Computed values

Compound & Case & Functional & Sn···C separation in the bond undergoing cleavage [Å] & Mayer bond order (MBO) of the Sn–C bond being broken & H···F separation in the bond undergoing cleavage [Å] & Mayer bond order (MBO) of the H–F bond being broken & Distance between the Sn and F atoms of the bond being made [Å] & Mayer bond order of the incipient Sn···F bond \\
\hline
the transition state of the gas-phase protolysis Sn(CH3)3F + HF → Sn(CH3)2F2 + CH4 & singlet path & ωB97X-D3(BJ) & 2.34 & 0.63 & 1.22 & 0.38 & 2.26 & 0.36 \\